DFT results

* NaSnIrH6 (No. 156): r2SCAN directionally averaged hole effective mass (harmonic mean) 1.072 m_e
* K2HgSnSSe3 (Cm): LDA (remark: doubtful) directionally averaged hole effective mass (harmonic mean) 1.104 m_e
* LaTiBiO6 (P312): PBEsol (remark: doubtful) directionally averaged hole effective mass (harmonic mean) 3.931 m_e
* Be2AuGaSe4 (No. 121): PBEsol+D3(BJ) directionally averaged hole effective mass (harmonic mean) 0.271 m_e, G_VRH 30.58 GPa, polycrystalline Young's modulus (Hill) 81.26 GPa, elastic stiffness constant C11 105.4 GPa, elastic stiffness constant C12 62.17 GPa
* Bi3SbO2S4 (No. 8): LDA directionally averaged hole effective mass (harmonic mean) 0.632 m_e
* La3YO4Br2I2 (I4mm): rVV10 directionally averaged hole effective mass (harmonic mean) 1.004 m_e, G_VRH 24.57 GPa, polycrystalline Young's modulus (Hill) 60.70 GPa, largest normal-mode wavenumber at the simulation cell's Brillouin-zone center 532.3 cm⁻¹, mixing energy relative to Y2O2BrI and La2O2BrI in the P4mm structure 4.575 meV atom⁻¹, ν (Hill average) 0.235
* ordered Rb1.5K0.5S (No. 115): rSCAN directionally averaged hole effective mass (harmonic mean) 2.724 m_e
* Ba3SrTaNbSe9 (P3m1): TASK directionally averaged hole effective mass (harmonic mean) 0.688 m_e
* BAl4Sb5 (Cm): PBEsol directionally averaged hole effective mass (harmonic mean) 0.156 m_e, G_VRH 33.23 GPa, polycrystalline Young's modulus (Hill) 84.05 GPa, ν (Hill average) 0.265, empirically estimated Vickers hardness 5.018 GPa
* KTlCu2Cl4 (I222): HSE06 (remark: doubtful) directionally averaged hole effective mass (harmonic mean) 1.403 m_e, G_VRH 5.43 GPa, polycrystalline Young's modulus (Hill) 14.29 GPa, ν (Hill average) 0.315, polycrystalline longitudinal elastic wave velocity vl 2.324 km/s, speed of sound (shear waves, polycrystal) 1.207 km/s
* NbFeP (F-43m): revTPSS directionally averaged hole effective mass (harmonic mean) 0.882 m_e
* BaSrCaS3 (C2/m): PBEsol directionally averaged hole effective mass (harmonic mean) 0.518 m_e, G_VRH 31.51 GPa, polycrystalline Young's modulus (Hill) 78.71 GPa, largest normal-mode wavenumber at the simulation cell's Brillouin-zone center 282.2 cm⁻¹, mixing energy relative to Ba2CaS3 and Sr2CaS3 in the P-3m1 structure 13.26 meV atom⁻¹, ν (Hill average) 0.249
* Y2ZnGeO6 (No. 146): HISS+SOC (remark: doubtful) directionally averaged hole effective mass (harmonic mean) 1.829 m_e
* PdTeO4 (No. 15): EV93 (remark: doubtful) directionally averaged hole effective mass (harmonic mean) 5.699 m_e
* Na2LiLu3S6 (No. 12): vdW-DF-C09 directionally averaged hole effective mass (harmonic mean) 0.484 m_e, mixing energy relative to LiLuS2 and NaLuS2 in the R-3m structure 9.668 meV atom⁻¹
* BaYTe2F (No. 123): AM05 directionally averaged hole effective mass (harmonic mean) 0.358 m_e
* K2O (potassium monoxide) (No. 62): mBJ directionally averaged hole effective mass (harmonic mean) 4.481 m_e
* KBaI3 (No. 63): LDA directionally averaged hole effective mass (harmonic mean) 1.163 m_e
* MgZn4Se3Te2 (R3m): LDA directionally averaged hole effective mass (harmonic mean) 0.252 m_e
* Fr2S3 (Cmc21): rMS-RPBEl (remark: doubtful: it relaxed to a cell whose proportions differ from the given one's by over 8%) directionally averaged hole effective mass (harmonic mean) 5.467 m_e
* KNa2SbO4 (No. 121): TASK (remark: doubtful) directionally averaged hole effective mass (harmonic mean) 5.292 m_e
* Pb3MgS3Se (No. 160): mBJ directionally averaged hole effective mass (harmonic mean) 0.250 m_e
* ordered HfCl2I1.5Br0.5 (No. 1): GAM (remark: doubtful) directionally averaged hole effective mass (harmonic mean) 2.078 m_e
* MgCd2Zn3S6 (No. 156): mBEEF directionally averaged hole effective mass (harmonic mean) 0.667 m_e